{"compound": "NpNbC2", "space_group": "R-3m, No. 166", "method": "DFT (r2SCAN)", "G [GPa]": 140, "Young modulus [GPa]": 346}
{"compound": "Hf3Ga2B4", "space_group": "P-6m2, No. 187", "method": "DFT (r2SCAN)", "G [GPa]": 86, "Young modulus [GPa]": 219}
{"compound": "K2Pt2V2OS7", "space_group": "Pmn21, No. 31", "method": "r2SCAN+rVV10", "G [GPa]": 7, "Young modulus [GPa]": 18}
{"compound": "Na3Li3Sb2", "space_group": "P-3m1", "method": "r2SCAN+rVV10", "G [GPa]": 20, "Young modulus [GPa]": 48}